First-principles data

1. IrCaTeO₆ (space group P3̄1c): DFT-r2SCAN electrons per atom (filled shells, Ir 5d) 6.6, band centre from the valence band top (filled shells, Ir 5d) -3.37 eV, electrons per atom (filled shells, Te 5s) 0.8, band centre from the valence band top (filled shells, Te 5s) -10.51 eV, electrons per atom (filled shells, Te 5p) 1.3, band centre from the valence band top (filled shells, Te 5p) -6.85 eV